crystal, symmetry, case, theory, remark, density of states within about 0.4 eV of the Fermi energy [states/eV per atom]
palladium, Fm-3m, -, GGA-PBE, doubtful, 1.679
HfTiCN, C2/m, "m/n superlattice, m = 1, n = 1", GGA-PBE, -, 0.304